With r²SCAN, we obtain for the (001) surface of PbIn2S4 [Pnma] (ending in S over PbS, from the bulk band edges) an ionization potential of 6.12 eV.

Calculations on CdIn<sub>4</sub>Sb<sub>4</sub>S [R3m, #160] with r2SCAN+rVV10 yield a volume of 32.9 Å³ per atom.